Calculated properties

Task: estimate the hybrid DFT (HSE06) result for substitutional W on an Hf site near the amorphous HfO$_{2}$/amorphous InGa$_{3}$Zn$_{2}$O$_{8}$ interface (layer: amorphous HfO$_{2}$, distance from interface 2: 0.6 Å, bonded atoms: 6 O) (remark: one site in one model; this method missed its lab check).
Answer: vertical transition level relative to the a-InGa$_{3}$Zn$_{2}$O$_{8}$ valence band maximum, q = +1 → +2 1.69 eV, relaxation energy after the vertical transition from charge +1 to +2 1.07 eV and ΔQ (+2/+1) 2.9 amu^½ Å

Task: estimate the hybrid DFT (HSE06) result for O vacancy near the amorphous Al$_{2}$O$_{3}$/amorphous InGa$_{3}$Zn$_{2}$O$_{8}$ interface (distance to interface 1 = 4.0 Å, in a-InGa$_{3}$Zn$_{2}$O$_{8}$, nearest neighbors 2 × Ga, 1 × In) (remark: one site in one model; a metastable level; the glass itself may hold the carrier; this method missed its lab check; includes rebonding).
Answer: vertical transition level relative to the a-InGa$_{3}$Zn$_{2}$O$_{8}$ valence band maximum, q = +1 → 0 3.35 eV, relaxation energy after the vertical transition from charge +1 to 0 1.20 eV, vertical transition level relative to the a-InGa$_{3}$Zn$_{2}$O$_{8}$ valence band maximum, q = 0 → +1 0.62 eV, relaxation energy after the vertical transition from charge 0 to +1 1.52 eV and ΔQ (+1/0) 8.4 amu^½ Å